Computed values

Formula & Case & Theory & Remark & Surface excess stress per side of the slab, parallel to the 7.13 Å cell axis (negative if compressive) [N/m] & Half the slab's total excess 2D stress perpendicular to the 7.13 Å lattice vector (tensile positive) [N/m] & Magnitude of the excess shear stress per face along the 7.13 Å cell edge [N/m] \\
\hline
vacuum-separated HfO2 (111) slab containing 5 cation planes and constructed from the cubic structure (space group Fm-3m) & 44 Å² surface cell, 4 H2O added to each of the top and bottom faces & r²SCAN+rVV10 & not checked against measurements; the film left that phase as it relaxed, and what it became depends on the search & -0.94 & 0.40 & 0.00 \\